DFT results

beta-Ga2O3, As substitutional on O, O site with Ga coordination number 4 and average bond distance 2.01 Å, supercell moment 0 μB for charge +3, 1 μB for charge +2, metastable atomic arrangement for charge +2 by DFT-HSE06 (remark: it has rearranged away from the named sites; one charge is never the lowest (negative U)) → ε(+3/+2) − E_v 3.48 eV, E_c − ε(+3/+2) 0.73 eV
YAG (Y3Al5O12), P substitutional on O by G0W0 from r²SCAN + r²SCAN relaxation energies (remark: an unsure finite-size correction; the host's gap may be too narrow; not converged with the cell's size; not checked against measurements) → ε(+5/+3) − E_v 2.93 eV, ε(+3/+1) − E_v 3.51 eV
diamond cubic Si in Fd-3m, S on Si's site, net spin 1 μB at charge +1 and 0 μB at charge 0 by DD-r²SCAN → ε(+1/0) − E_v 0.86 eV, E_c − ε(+1/0) 0.29 eV [expt.: Si (Fd-3m): defect level below the conduction band = 0.109 eV (for S, donor, neutral S, optical), defect level below the conduction band = 0.61 eV (for S, donor)]
Fe_W in free-standing monolayer 2H-WSe2 by dielectric-dependent range-separated hybrid r²SCAN (remark: such values missed their lab check) → ε(−1/−2) − E_v 2.43 eV, E_c − ε(−1/−2) 0.15 eV, defect level ε(-1/-2) with respect to the vacuum level -3.34 eV
substitutional N on the O site in amorphous In-Zn-O (In:Zn = 5:1), on a threefold-coordinated O site with In neighbors at 2.04, 2.11 and 2.15 Å in the pristine host by DFT-r2SCAN (remark: a learned potential made the glass; not checked against measurements, and a related check on crystals missed; one site in one model) → ε(+1/−1) − E_v 0.35 eV
beta-Si3N4 in P63/m, Bi on Si's site, net spin 1 μB at charge 0 and 0 μB at charge -1, in a metastable form at charge 0 by HISS (remark: it has rearranged away from the named sites; one charge is never the lowest (negative U); this method missed its lab check) → ε(0/−1) − E_v 2.28 eV, E_c − ε(0/−1) 4.34 eV
wurtzite AlN in #186, missing Al atom, spin-polarized, total moment 2 μB at charge state -1 and 1 μB at charge state -2 by DFT-HSE06 → ε(−1/−2) − E_v 2.40 eV, E_c − ε(−1/−2) 3.20 eV
4H-SiC in P63mc, interstitial N by DFT-HSE06 (remark: a lower state may be missing; the host's gap may be too narrow; this method missed its lab check) → ε(+1/0) − E_v 0.93 eV, E_c − ε(+1/0) 2.21 eV, ε(0/−1) − E_v 2.05 eV, E_c − ε(0/−1) 1.09 eV
zinc-blende GaAs in #216, O substitutional on As by DFT-HSE06 (remark: spin-orbit coupling matters here, and is left out; this method missed its lab check) → ε(+1/−1) − E_v 0.96 eV, E_c − ε(+1/−1) 0.39 eV
tetragonal PbTiO3 in P4mm, interstitial P by r²SCAN with HSE06 band edges (remark: a lower state may be missing; an unsure finite-size correction; a charge may not be stable; the host's gap is unsure) → ε(+5/+4) − E_v 1.28 eV, E_c − ε(+5/+4) 1.78 eV, ε(+4/+3) − E_v 1.36 eV, E_c − ε(+4/+3) 1.70 eV
rhombohedral AlF3, Ge substitutional on Al by DD-RSH-CAM (remark: the host's gap may be too wide; this method missed its lab check) → ε(+1/−1) − E_v 10.47 eV, E_c − ε(+1/−1) 5.05 eV
Si2ON2 in Cmc21, As on Si's site by G0W0 from r²SCAN + r²SCAN relaxation energies (remark: the host's gap may be too narrow; not converged with the cell's size; not checked against measurements) → ε(+1/−1) − E_v 4.23 eV
hafnon (HfSiO4), Y substitutional on Si by DFT-HSE06 (remark: the carriers may be the host's own; a charge may not be stable; the host's gap may be too narrow; not checked against measurements) → ε(+3/+2) − E_v 0.35 eV, E_c − ε(+3/+2) 6.86 eV
cubic BAs, Ta substitutional on B by DFT-HSE06 (remark: spin-orbit coupling matters here, and is left out; less sure for a partly filled d or f shell; a charge may not be stable) → ε(+2/+1) − E_v 0.17 eV, E_c − ε(+2/+1) 1.66 eV, ε(−1/−2) − E_v 1.70 eV, E_c − ε(−1/−2) 0.13 eV
monoclinic HfO2 in P21/c, C on O's site next to F on O's site, in its lowest form at each charge by DFT-HSE06 (remark: the pair may not be bound; not checked against measurements) → ε(+4/+2) − E_v 2.59 eV
anatase TiO2, Cr substitutional on Ti by DFT-HSE06 (remark: less sure for a partly filled d or f shell; the host's gap is unsure; this method missed its lab check) → ε(+1/0) − E_v 1.21 eV, E_c − ε(+1/0) 2.48 eV, ε(0/−1) − E_v 1.81 eV, E_c − ε(0/−1) 1.87 eV
interstitial Ca in organosilicate glass (SiCOH) with CH2 making up a quarter of the inter-silicon bridges, ground-state site in each structural model, averaged over models by PBEsol on r²SCAN geometries (remark: not checked against measurements; the glass is a bond-switching model) → ε(+2/0) − E_v 2.79 eV
zinc-blende InAs, Ta substitutional on In by r²SCAN+rVV10 with HSE06 band edges (remark: spin-orbit coupling matters here, and is left out; less sure for a partly filled d or f shell; this method missed its lab check) → ε(+2/+1) − E_v 0.38 eV, E_c − ε(+2/+1) 0.05 eV
HfZrO4 in #65, In substitutional on Hf by r²SCAN with HSE06 band edges + a polaron self-interaction correction (remark: the host's gap may be too narrow; this method missed its lab check) → ε(0/−1) − E_v 0.66 eV, E_c − ε(0/−1) 4.64 eV
α-Al2O3 in R-3c, Ru on Al's site, net spin 2 μB at charge -3 and 1 μB at charge -4, in a metastable form at charge -3 by DFT-HSE06 (remark: one charge is never the lowest (negative U); an unsure charge correction) → ε(−3/−4) − E_v 7.82 eV, E_c − ε(−3/−4) 0.29 eV
wurtzite GaN in P63mc, Rh on Ga's site, net spin 2 μB at charge 0 and 3 μB at charge -1 by HISS (remark: this method missed its lab check) → ε(0/−1) − E_v 2.15 eV, E_c − ε(0/−1) 1.91 eV
α-quartz SiO2, interstitial N atom, most favourable atomic arrangement for each defect charge by DD-r²SCAN (remark: not checked against measurements) → ε(0/−1) − E_v 6.72 eV, dε(0/-1)/dP, referenced to the VBM -100 meV/GPa, shift per unit pressure of the (0/-1) trap depth measured from the conduction band edge, E_C − E_T 229 meV/GPa
ZrO2 in #137, Mn substitutional on Zr by DD-RSH-CAM (remark: less sure for a partly filled d or f shell; this method missed its lab check) → ε(+2/0) − E_v 1.05 eV, E_c − ε(+2/0) 5.62 eV, ε(0/−1) − E_v 1.91 eV, E_c − ε(0/−1) 4.75 eV, ε(−1/−2) − E_v 2.74 eV, E_c − ε(−1/−2) 3.92 eV
LiNbO3-type LiTaO3, Hf substitutional on Ta by DD-RSH-CAM (remark: spin-orbit coupling matters here, and is left out; less sure for a partly filled d or f shell; this method missed its lab check) → ε(+3/−1) − E_v 1.89 eV, E_c − ε(+3/−1) 4.74 eV